Calculated properties

formula; space group; case; method; remark; result
K2VBr3F; Immm; -; optB88-vdW; not the ground state; largest atomic spin magnetic moment 2.627 μ_B
BiGaSe3; R3m, rhombohedral; -; r2SCAN+rVV10; -; E_form -0.44 eV atom⁻¹
CsLaTe2; R-3m, rhombohedral; -; PET-MAD-S 1.6 (machine-learned potential); without LO-TO splitting; highest optical phonon frequency at Γ 123 cm^-1
YSc5Se3S3; Cm, monoclinic; -; LDA; -; density of states within about 0.4 eV of the Fermi energy 0.358 states/eV per atom
Cd2ZnS3; P63mc, hexagonal; -; r²SCAN; without LO-TO splitting; highest optical phonon frequency at Γ 334 cm^-1
TaVIr2O8; Immm; +0.5% biaxial strain in the (001) plane; optB88-vdW; -; "density of states within about 0.4 eV of the Fermi energy 0.398 states/eV per atom; spin polarization near the Fermi level 29.60 %; largest atomic spin magnetic moment 1.088 μ_B"
Au2Ni3AgIn2; C222, orthorhombic; -; PBEsol; -; E_form -0.04 eV atom⁻¹
Zn6SeTe5; P-4m2, tetragonal; -; B3PW91; -; calculated bandgap energy 2.49 eV